First-principles data

[scalar-relativistic r2SCAN] Ba–Re pair (neutral atoms, isolated), lowest electronic state found: ε_HOMO(R = 0.4 Å) = -3.70 eV, ε_HOMO(R = 0.45 Å) = -2.75 eV, ε_HOMO(R = 0.5 Å) = -2.53 eV, ε_HOMO(R = 0.6 Å) = -2.56 eV, ε_HOMO(R = 0.7 Å) = -3.69 eV, ε_HOMO(R = 0.8 Å) = -2.19 eV
[scalar-relativistic r2SCAN] Kr–Sr pair (neutral atoms, isolated), lowest electronic state found: ε_HOMO(R = 0.7 Å) = -3.58 eV, ε_HOMO(R = 0.8 Å) = -2.92 eV, ε_HOMO(R = 0.9 Å) = -2.29 eV, ε_HOMO(R = 1 Å) = -3.01 eV, ε_HOMO(R = 1.1 Å) = -2.32 eV, ε_HOMO(R = 1.2 Å) = -2.64 eV
[scalar-relativistic r2SCAN] Cd–Au pair (neutral atoms, isolated), lowest electronic state found: ε_HOMO(R = 0.4 Å) = -5.26 eV, ε_HOMO(R = 0.45 Å) = -5.76 eV, ε_HOMO(R = 0.5 Å) = -6.57 eV, ε_HOMO(R = 0.6 Å) = -2.60 eV, ε_HOMO(R = 0.7 Å) = -2.58 eV, ε_HOMO(R = 0.8 Å) = -3.55 eV
[scalar-relativistic r2SCAN] Se–Mo pair (neutral atoms, isolated), lowest electronic state found: ε_HOMO(R = 0.7 Å) = -3.84 eV, ε_HOMO(R = 0.8 Å) = -3.79 eV, ε_HOMO(R = 0.9 Å) = -3.77 eV, ε_HOMO(R = 1 Å) = -3.77 eV, ε_HOMO(R = 1.1 Å) = -3.60 eV, ε_HOMO(R = 1.2 Å) = -3.36 eV
[scalar-relativistic r2SCAN] Mn–Sn pair (neutral atoms, isolated), lowest electronic state found: ε_HOMO(R = 0.7 Å) = -4.54 eV, ε_HOMO(R = 0.8 Å) = -4.61 eV, ε_HOMO(R = 0.9 Å) = -4.86 eV, ε_HOMO(R = 1 Å) = -4.73 eV, ε_HOMO(R = 1.1 Å) = -4.61 eV, ε_HOMO(R = 1.2 Å) = -4.36 eV
[scalar-relativistic r2SCAN] Be–La pair (neutral atoms, isolated), lowest electronic state found: ε_HOMO(R = 0.125 Å) = -2.36 eV, ε_HOMO(R = 0.15 Å) = -2.62 eV, ε_HOMO(R = 0.2 Å) = -2.61 eV, ε_HOMO(R = 0.25 Å) = -2.65 eV, ε_HOMO(R = 0.3 Å) = -2.76 eV, ε_HOMO(R = 0.35 Å) = -2.89 eV
[scalar-relativistic r2SCAN] an isolated pair of neutral Ca and Sb atoms, lowest electronic state found: ε_HOMO(R = 1.2 Å) = -3.09 eV, ε_HOMO(R = 1.3 Å) = -3.52 eV, ε_HOMO(R = 1.4 Å) = -3.51 eV, ε_HOMO(R = 1.5 Å) = -3.52 eV, ε_HOMO(R = 1.6 Å) = -3.55 eV, ε_HOMO(R = 1.8 Å) = -3.70 eV
[scalar-relativistic r2SCAN] Be–Cu pair (neutral atoms, isolated), lowest electronic state found: ε_HOMO(R = 0.1 Å) = -5.79 eV, ε_HOMO(R = 0.125 Å) = -5.73 eV, ε_HOMO(R = 0.15 Å) = -5.64 eV, ε_HOMO(R = 0.2 Å) = -5.42 eV, ε_HOMO(R = 0.25 Å) = -5.27 eV, ε_HOMO(R = 0.3 Å) = -5.20 eV
[scalar-relativistic r2SCAN] P–Lu pair (neutral atoms, isolated), lowest electronic state found: ε_HOMO(R = 0.6 Å) = -4.87 eV, ε_HOMO(R = 0.7 Å) = -4.30 eV, ε_HOMO(R = 0.8 Å) = -4.44 eV, ε_HOMO(R = 0.9 Å) = -3.36 eV, ε_HOMO(R = 1 Å) = -3.88 eV, ε_HOMO(R = 1.1 Å) = -3.69 eV
[scalar-relativistic r2SCAN] Y–In pair (neutral atoms, isolated), lowest electronic state found: ε_HOMO(R = 0.3 Å) = -4.49 eV, ε_HOMO(R = 0.35 Å) = -4.55 eV, ε_HOMO(R = 0.4 Å) = -3.52 eV, ε_HOMO(R = 0.45 Å) = -4.06 eV, ε_HOMO(R = 0.5 Å) = -3.92 eV, ε_HOMO(R = 0.6 Å) = -4.11 eV
[scalar-relativistic r2SCAN] Ne–Mg pair (neutral atoms, isolated), lowest electronic state found: ε_HOMO(R = 0.35 Å) = -5.96 eV, ε_HOMO(R = 0.4 Å) = -5.84 eV, ε_HOMO(R = 0.45 Å) = -5.68 eV, ε_HOMO(R = 0.5 Å) = -5.27 eV, ε_HOMO(R = 0.6 Å) = -4.65 eV, ε_HOMO(R = 0.7 Å) = -4.00 eV
[scalar-relativistic r2SCAN] Al–Br pair (neutral atoms, isolated), lowest electronic state found: ε_HOMO(R = 0.2 Å) = -4.01 eV, ε_HOMO(R = 0.25 Å) = -2.92 eV, ε_HOMO(R = 0.3 Å) = -3.17 eV, ε_HOMO(R = 0.35 Å) = -3.79 eV, ε_HOMO(R = 0.4 Å) = -3.04 eV, ε_HOMO(R = 0.45 Å) = -2.36 eV
[scalar-relativistic r2SCAN] O–Bi pair (neutral atoms, isolated), lowest electronic state found: ε_HOMO(R = 0.5 Å) = -4.07 eV, ε_HOMO(R = 0.6 Å) = -3.43 eV, ε_HOMO(R = 0.7 Å) = -2.23 eV, ε_HOMO(R = 0.8 Å) = -2.70 eV, ε_HOMO(R = 0.9 Å) = -2.85 eV, ε_HOMO(R = 1 Å) = -4.09 eV
[scalar-relativistic r2SCAN] an isolated pair of neutral C and I atoms, lowest electronic state found: ε_HOMO(R = 0.5 Å) = -2.93 eV, ε_HOMO(R = 0.6 Å) = -2.57 eV, ε_HOMO(R = 0.7 Å) = -2.01 eV, ε_HOMO(R = 0.8 Å) = -2.70 eV, ε_HOMO(R = 0.9 Å) = -3.94 eV, ε_HOMO(R = 1 Å) = -3.92 eV
[scalar-relativistic r2SCAN] Li–Os pair (neutral atoms, isolated), lowest electronic state found: ε_HOMO(R = 0.4 Å) = -6.36 eV, ε_HOMO(R = 0.45 Å) = -5.90 eV, ε_HOMO(R = 0.5 Å) = -5.54 eV, ε_HOMO(R = 0.6 Å) = -5.07 eV, ε_HOMO(R = 0.7 Å) = -4.81 eV, ε_HOMO(R = 0.8 Å) = -4.68 eV
[scalar-relativistic r2SCAN] an isolated pair of neutral B and Zn atoms, lowest electronic state found: ε_HOMO(R = 1.4 Å) = -5.25 eV, ε_HOMO(R = 1.5 Å) = -5.09 eV, ε_HOMO(R = 1.6 Å) = -4.95 eV, ε_HOMO(R = 1.8 Å) = -4.87 eV, ε_HOMO(R = 2 Å) = -4.66 eV
[scalar-relativistic r2SCAN] O–Na pair (neutral atoms, isolated), lowest electronic state found: ε_HOMO(R = 0.3 Å) = -6.43 eV, ε_HOMO(R = 0.35 Å) = -5.69 eV, ε_HOMO(R = 0.4 Å) = -4.79 eV, ε_HOMO(R = 0.45 Å) = -4.28 eV, ε_HOMO(R = 0.5 Å) = -4.36 eV, ε_HOMO(R = 0.6 Å) = -3.74 eV
[scalar-relativistic r2SCAN] Sc–Fe pair (neutral atoms, isolated), lowest electronic state found: ε_HOMO(R = 0.5 Å) = -3.52 eV, ε_HOMO(R = 0.6 Å) = -3.09 eV, ε_HOMO(R = 0.7 Å) = -3.28 eV, ε_HOMO(R = 0.8 Å) = -3.21 eV, ε_HOMO(R = 0.9 Å) = -3.18 eV, ε_HOMO(R = 1 Å) = -3.10 eV
[scalar-relativistic r2SCAN] Sn–Pb pair (neutral atoms, isolated), lowest electronic state found: ε_HOMO(R = 0.9 Å) = -1.74 eV, ε_HOMO(R = 1 Å) = -3.21 eV, ε_HOMO(R = 1.1 Å) = -5.90 eV, ε_HOMO(R = 1.2 Å) = -7.03 eV, ε_HOMO(R = 1.3 Å) = -6.57 eV, ε_HOMO(R = 1.4 Å) = -6.26 eV
[scalar-relativistic r2SCAN] an isolated pair of neutral Li and Hf atoms, lowest electronic state found: ε_HOMO(R = 1.5 Å) = -3.61 eV, ε_HOMO(R = 1.6 Å) = -3.49 eV, ε_HOMO(R = 1.8 Å) = -3.16 eV, ε_HOMO(R = 2 Å) = -3.00 eV, ε_HOMO(R = 2.2 Å) = -2.87 eV, ε_HOMO(R = 2.4 Å) = -2.76 eV
[scalar-relativistic r2SCAN] Li–Tc pair (neutral atoms, isolated), lowest electronic state found: ε_HOMO(R = 0.35 Å) = -3.81 eV, ε_HOMO(R = 0.4 Å) = -3.40 eV, ε_HOMO(R = 0.45 Å) = -5.01 eV, ε_HOMO(R = 0.5 Å) = -5.12 eV, ε_HOMO(R = 0.6 Å) = -5.30 eV, ε_HOMO(R = 0.7 Å) = -5.28 eV
[scalar-relativistic r2SCAN] Ca–Sr pair (neutral atoms, isolated), lowest electronic state found: ε_HOMO(R = 2 Å) = -2.38 eV, ε_HOMO(R = 2.2 Å) = -2.68 eV, ε_HOMO(R = 2.4 Å) = -2.77 eV, ε_HOMO(R = 2.6 Å) = -2.68 eV, ε_HOMO(R = 2.8 Å) = -2.53 eV, ε_HOMO(R = 3 Å) = -3.04 eV
[scalar-relativistic r2SCAN] C–Bi pair (neutral atoms, isolated), lowest electronic state found: ε_HOMO(R = 0.2 Å) = -2.53 eV, ε_HOMO(R = 0.25 Å) = -2.57 eV, ε_HOMO(R = 0.3 Å) = -2.43 eV, ε_HOMO(R = 0.35 Å) = -2.47 eV, ε_HOMO(R = 0.4 Å) = -2.68 eV, ε_HOMO(R = 0.45 Å) = -2.91 eV
[scalar-relativistic r2SCAN] an isolated pair of neutral K and Fe atoms, lowest electronic state found: ε_HOMO(R = 1.1 Å) = -5.03 eV, ε_HOMO(R = 1.2 Å) = -4.38 eV, ε_HOMO(R = 1.3 Å) = -3.87 eV, ε_HOMO(R = 1.4 Å) = -3.35 eV, ε_HOMO(R = 1.5 Å) = -2.98 eV, ε_HOMO(R = 1.6 Å) = -2.72 eV
[scalar-relativistic r2SCAN] V–Pb pair (neutral atoms, isolated), lowest electronic state found: ε_HOMO(R = 0.3 Å) = -2.08 eV, ε_HOMO(R = 0.35 Å) = -2.13 eV, ε_HOMO(R = 0.4 Å) = -4.04 eV, ε_HOMO(R = 0.45 Å) = -4.31 eV, ε_HOMO(R = 0.5 Å) = -4.40 eV, ε_HOMO(R = 0.6 Å) = -3.93 eV
[scalar-relativistic r2SCAN] Ar–Sr pair (neutral atoms, isolated), lowest electronic state found: ε_HOMO(R = 2 Å) = -3.09 eV, ε_HOMO(R = 2.2 Å) = -3.11 eV, ε_HOMO(R = 2.4 Å) = -3.14 eV, ε_HOMO(R = 2.6 Å) = -3.17 eV, ε_HOMO(R = 2.8 Å) = -3.22 eV, ε_HOMO(R = 3 Å) = -3.27 eV
[scalar-relativistic r2SCAN] an isolated pair of neutral He and Br atoms, lowest electronic state found: ε_HOMO(R = 1.3 Å) = -4.49 eV, ε_HOMO(R = 1.4 Å) = -5.41 eV, ε_HOMO(R = 1.5 Å) = -6.23 eV, ε_HOMO(R = 1.6 Å) = -6.93 eV, ε_HOMO(R = 1.8 Å) = -7.58 eV, ε_HOMO(R = 2 Å) = -7.62 eV
[scalar-relativistic r2SCAN] Rh–Os pair (neutral atoms, isolated), lowest electronic state found: ε_HOMO(R = 0.4 Å) = -4.43 eV, ε_HOMO(R = 0.45 Å) = -3.84 eV, ε_HOMO(R = 0.5 Å) = -3.60 eV, ε_HOMO(R = 0.6 Å) = -4.31 eV, ε_HOMO(R = 0.7 Å) = -3.98 eV, ε_HOMO(R = 0.8 Å) = -3.90 eV
[scalar-relativistic r2SCAN] Mn–Kr pair (neutral atoms, isolated), lowest electronic state found: ε_HOMO(R = 0.25 Å) = -4.87 eV, ε_HOMO(R = 0.3 Å) = -5.16 eV, ε_HOMO(R = 0.35 Å) = -2.72 eV, ε_HOMO(R = 0.4 Å) = -3.41 eV, ε_HOMO(R = 0.45 Å) = -4.13 eV, ε_HOMO(R = 0.5 Å) = -3.69 eV
[scalar-relativistic r2SCAN] Li–F pair (neutral atoms, isolated), lowest electronic state found: ε_HOMO(R = 0.05 Å) = -4.59 eV, ε_HOMO(R = 0.07 Å) = -4.47 eV, ε_HOMO(R = 0.1 Å) = -4.27 eV, ε_HOMO(R = 0.125 Å) = -4.08 eV, ε_HOMO(R = 0.15 Å) = -3.93 eV, ε_HOMO(R = 0.2 Å) = -3.74 eV
[scalar-relativistic r2SCAN] Tl–Bi pair (neutral atoms, isolated), lowest electronic state found: ε_HOMO(R = 0.45 Å) = -2.87 eV, ε_HOMO(R = 0.5 Å) = -2.74 eV, ε_HOMO(R = 0.6 Å) = -3.11 eV, ε_HOMO(R = 0.7 Å) = -1.97 eV, ε_HOMO(R = 0.8 Å) = -2.04 eV, ε_HOMO(R = 0.9 Å) = -2.07 eV
[scalar-relativistic r2SCAN] an isolated pair of neutral Pd and Ta atoms, lowest electronic state found: ε_HOMO(R = 0.4 Å) = -4.02 eV, ε_HOMO(R = 0.45 Å) = -4.22 eV, ε_HOMO(R = 0.5 Å) = -3.88 eV, ε_HOMO(R = 0.6 Å) = -3.13 eV, ε_HOMO(R = 0.7 Å) = -4.23 eV, ε_HOMO(R = 0.8 Å) = -4.17 eV